tetragonal CsNaSe (P4/nmm, tetragonal), hole carriers by r²SCAN+SOC => Seebeck coefficient (1e+18 cm⁻³ doping, 300 K) 521 μV K⁻¹, Seebeck coefficient (1e+19 cm⁻³ doping, 300 K) 325 μV K⁻¹, Seebeck coefficient (1e+20 cm⁻³ doping, 300 K) 144 μV K⁻¹, Seebeck coefficient (1e+21 cm⁻³ doping, 300 K) 50 μV K⁻¹
CaZrO3 (R3c), holes by HSE06+SOC => Seebeck coefficient (1e+18 cm⁻³ doping, 300 K) 797 μV K⁻¹, Seebeck coefficient (1e+19 cm⁻³ doping, 300 K) 598 μV K⁻¹, Seebeck coefficient (1e+20 cm⁻³ doping, 300 K) 401 μV K⁻¹, Seebeck coefficient (1e+21 cm⁻³ doping, 300 K) 210 μV K⁻¹
tetragonal AlLaO3 (I4/mcm, tetragonal), hole carriers by r²SCAN+SOC => Seebeck coefficient (1e+18 cm⁻³ doping, 300 K) 703 μV K⁻¹, Seebeck coefficient (1e+19 cm⁻³ doping, 300 K) 506 μV K⁻¹, Seebeck coefficient (1e+20 cm⁻³ doping, 300 K) 322 μV K⁻¹, Seebeck coefficient (1e+21 cm⁻³ doping, 300 K) 167 μV K⁻¹
CaTa2O6 (C2/m), holes by r²SCAN+SOC => Seebeck coefficient (1e+18 cm⁻³ doping, 300 K) 638 μV K⁻¹, Seebeck coefficient (1e+19 cm⁻³ doping, 300 K) 441 μV K⁻¹, Seebeck coefficient (1e+20 cm⁻³ doping, 300 K) 252 μV K⁻¹, Seebeck coefficient (1e+21 cm⁻³ doping, 300 K) 117 μV K⁻¹
orthorhombic BiO4V (Pbcn, orthorhombic), hole carriers by HSE06+SOC => Seebeck coefficient (1e+18 cm⁻³ doping, 300 K) 643 μV K⁻¹, Seebeck coefficient (1e+19 cm⁻³ doping, 300 K) 445 μV K⁻¹, Seebeck coefficient (1e+20 cm⁻³ doping, 300 K) 254 μV K⁻¹, Seebeck coefficient (1e+21 cm⁻³ doping, 300 K) 98 μV K⁻¹
cubic ordered Mg0.75Cd0.25S (P-43m, cubic), hole carriers by HSE06+SOC => Seebeck coefficient (1e+18 cm⁻³ doping, 300 K) 662 μV K⁻¹, Seebeck coefficient (1e+19 cm⁻³ doping, 300 K) 465 μV K⁻¹, Seebeck coefficient (1e+20 cm⁻³ doping, 300 K) 274 μV K⁻¹, Seebeck coefficient (1e+21 cm⁻³ doping, 300 K) 117 μV K⁻¹
monoclinic BiF5Zn (C2/c, monoclinic), hole carriers by r²SCAN+SOC => Seebeck coefficient (1e+18 cm⁻³ doping, 300 K) 679 μV K⁻¹, Seebeck coefficient (1e+19 cm⁻³ doping, 300 K) 481 μV K⁻¹, Seebeck coefficient (1e+20 cm⁻³ doping, 300 K) 284 μV K⁻¹, Seebeck coefficient (1e+21 cm⁻³ doping, 300 K) 104 μV K⁻¹
monoclinic As2SSe2 (C2/m, monoclinic), hole carriers by HSE06+SOC => Seebeck coefficient (1e+18 cm⁻³ doping, 300 K) 521 μV K⁻¹, Seebeck coefficient (1e+19 cm⁻³ doping, 300 K) 326 μV K⁻¹, Seebeck coefficient (1e+20 cm⁻³ doping, 300 K) 161 μV K⁻¹, Seebeck coefficient (1e+21 cm⁻³ doping, 300 K) 55 μV K⁻¹
chalcopyrite N2SnZn, electron carriers by r²SCAN+SOC (remark: The undoped crystal's own electrons and holes change the coefficient by 10 μV/K or more up to 10¹⁸ per cm³ at 600 K and up to 10¹⁸ at 900 K, and the second set's often at heavier doping and lower temperature too. Those values hang on the gap, and on giving electrons and holes the same relaxation time. r2SCAN usually makes a gap too narrow. HSE06 gives these bands a gap of 1.18 eV) => Seebeck coefficient (1e+18 cm⁻³ doping, 300 K) -149 μV K⁻¹, Seebeck coefficient (1e+19 cm⁻³ doping, 300 K) -51 μV K⁻¹
monoclinic BiF7Ge (P2_1, monoclinic), hole carriers by r²SCAN+SOC => Seebeck coefficient (1e+18 cm⁻³ doping, 300 K) 553 μV K⁻¹, Seebeck coefficient (1e+19 cm⁻³ doping, 300 K) 356 μV K⁻¹, Seebeck coefficient (1e+20 cm⁻³ doping, 300 K) 170 μV K⁻¹, Seebeck coefficient (1e+21 cm⁻³ doping, 300 K) 50 μV K⁻¹
spinel Mg2O4Si, electron carriers by HSE06+SOC => Seebeck coefficient (1e+18 cm⁻³ doping, 300 K) -375 μV K⁻¹, Seebeck coefficient (1e+19 cm⁻³ doping, 300 K) -187 μV K⁻¹, Seebeck coefficient (1e+20 cm⁻³ doping, 300 K) -55 μV K⁻¹
tetragonal Ba5Bi2OTe (P4/mmm, tetragonal), hole carriers by HSE06+SOC => Seebeck coefficient (1e+18 cm⁻³ doping, 300 K) 323 μV K⁻¹, Seebeck coefficient (1e+19 cm⁻³ doping, 300 K) 145 μV K⁻¹, Seebeck coefficient (1e+20 cm⁻³ doping, 300 K) 26 μV K⁻¹